DFT results

Sc6Ni2Pd (Immm, No. 71) by r2SCAN => reflectance at 450 nm 50 %, reflectance at 550 nm 55 %, reflectance at 633 nm 55 %, reflectance at 650 nm 55 %
Co4NiPt (Pmmm) by r2SCAN => unsigned on-site spin magnetic moment (Co, w/ SOC) 2.02 Bohr magnetons, unsigned on-site spin magnetic moment (Ni, w/ SOC) 0.81 Bohr magnetons, unsigned on-site spin magnetic moment (Pt, w/ SOC) 0.38 Bohr magnetons, total spin magnetization with SOC 8.68 μB per formula unit
KMgAuTe2 (Cmme, No. 67) by r2SCAN+rVV10 shifted to the HSE06 gap => n_a(589 nm) 2.56, n_b(589 nm) 2.73, n_c(589 nm) 2.66
CsNaNpCl6 (P-31c, No. 163) by r2SCAN+U => barycentre of the filled part of the Cl 3p band referenced to the valence band edge E_v -1.41 eV
Tl2PbUSe4 (P2/m, No. 10) by r2SCAN+rVV10 => average Bader volume of Tl 31.4 Å3, average Bader volume of Pb 25.5 Å3, average Bader volume of U 21.4 Å3, average Bader volume of Se 32.8 Å3
SrSc2Ni9 (R-3m) by r2SCAN => 11 component of the elastic stiffness tensor in Voigt notation 223 GPa, 12 component of the elastic stiffness tensor in Voigt notation 109 GPa, 13 component of the elastic stiffness tensor in Voigt notation 92.0 GPa, 33 component of the elastic stiffness tensor in Voigt notation 261 GPa, 44 component of the elastic stiffness tensor in Voigt notation 59.7 GPa, 14 component of the elastic stiffness tensor in Voigt notation 14.3 GPa
Hf2Rh3Zn (P-3m1, No. 164) by r2SCAN => Hf 5d PDOS per atom integrated over occupied states 2.9, occupied Hf 5d band center relative to the Fermi level -3.52 eV, Rh 4d PDOS per atom integrated over occupied states 8.4, occupied Rh 4d band center relative to the Fermi level -3.35 eV, Zn 3d PDOS per atom integrated over occupied states 10, occupied Zn 3d band center relative to the Fermi level -7.50 eV
Ba2YBiO6 (C2/m) by r2SCAN => Bi-site V_zz 0.85 ×10²¹ V/m², Bi quadrupolar asymmetry parameter η_Q 0.83, magnitude of the Bi quadrupole coupling constant 8.65 MHz, highest Bi NQR frequency 1.36 MHz
LiZnH3 (P21/m) by r2SCAN+rVV10 shifted to the HSE06 gap => index of refraction at 589 nm for light polarized 21° from the c-axis 1.91, refractive index at 589 nm in a direction 14° from the a axis 1.97, n_b(589 nm) 2.08
RbGdMnTe3 (Cmcm, No. 63) by r2SCAN+rVV10 => Rb 4p PDOS per atom integrated over occupied states 6.0, barycentre of the filled part of the Rb 4p band referenced to the valence band edge E_v -10.94 eV, Gd 5d PDOS per atom integrated over occupied states 1.9, Gd 4f PDOS per atom integrated over occupied states 7.1, barycentre of the filled part of the Gd 4f band referenced to the valence band edge E_v -4.99 eV, Mn 3d PDOS per atom integrated over occupied states 5.4
C6H15BrN2O4 (P21) by r2SCAN+rVV10 => enthalpy of formation -0.5 eV/atom
CuIn2 (Fm-3m) by r2SCAN => ε_2 at 3 eV excluding the intraband (Drude) term 6.8, ε_2 at 5 eV excluding the intraband (Drude) term 4.1
Hf3Co2Cu (Cmmm) by r2SCAN => Drude plasma energy ħΩ_p 4.15 eV, root mean square (RMS) electron velocity on the Fermi surface 4.73 ×10⁵ m/s, product of resistivity and mean free path 14.7 ×10⁻¹⁶ Ω m², minimum plasma frequency 3.93 eV, ω_p,max 4.41 eV, ρλ product along the best axis 12.4 ×10⁻¹⁶ Ω m²
La3Pt4Ga7 (C2/m, No. 12) by r2SCAN => average volume per atom 20 A^3/atom
NbSbF10 (P-1, No. 2) by r2SCAN+rVV10 => 44 component of the elastic stiffness tensor in Voigt notation 7.2 GPa, 55 component of the elastic stiffness tensor in Voigt notation 12.8 GPa, 66 component of the elastic stiffness tensor in Voigt notation 11.0 GPa, 14 component of the elastic stiffness tensor in Voigt notation 0.1 GPa, 15 component of the elastic stiffness tensor in Voigt notation -2.1 GPa, 16 component of the elastic stiffness tensor in Voigt notation -0.6 GPa
La2CuIrO6 (P2_1/m, No. 11) by r2SCAN+U => D(E_F) 0.15 per eV per atom